Calculated properties

PBE gives cubic RbYbH3 (Pm-3m, cubic) an average volume per atom of 18 A^3/atom.
r2SCAN+U predicts that orthorhombic Sr3Cr10O16 (Pmm2, orthorhombic) (remark: the magnetic order is undecided) has a magnetic moment of 0.0 Bohr magnetons per atom.